Compound; Space group; Functional; Volume per atom [Å³ per atom]
Ti₂O₃F; Amm2; r2SCAN+rVV10; 10.8